First-principles data

- Ni substituting for Si at the coincidence interface of Pnma NiSi(010) with Ta-terminated WC-type TaN(0001), one antisite atom per 1.42 nm², matched at 5:19 surface cells, rotated by 7.4°, TaN strained by 3.5% and -3%: r²SCAN (remark: this method missed its lab check; an idealized interface, with no sites tried inside the TaN; the host has moments that may be an artifact; the conductor would break within itself first) Rice-Wang change in the work of separation per antisite atom (negative if embrittling) (antisite atom on the NiSi fracture surface) 0.06 eV, change in the work of separation per area (antisite atom on the NiSi fracture surface) 0.01 J/m²